First-principles data

binary-encounter-Bethe (BEB) theory on G0W0 levels//ωB97X-D3(BJ) gives gaseous Al(O)H (name: hydridooxoaluminium) (remark: not checked against measurements) a total EI cross section (12 eV) of 0.448 Å², a total EI cross section (15 eV) of 1.25 Å², a total EI cross section (20 eV) of 2.63 Å², a total EI cross section (30 eV) of 4.30 Å², a total EI cross section (50 eV) of 5.52 Å² and a total EI cross section (70 eV) of 5.72 Å².

DD-RSH-CAM predicts that a Pd-on-Zr substitution in Pb₂ZrTiO₆ in R3m (remark: this charge state isn't settled) has a nearest-neighbour distance dNN of Pd (neighbour: O), charge -3 of 1.98 Å, a Pd dopant offset from the lattice site at q = -3 of 1.15 Å, a nearest-neighbour distance dNN of Pd (neighbour: O), charge -4 of 1.97 Å and a Pd dopant offset from the lattice site at q = -4 of 1.19 Å.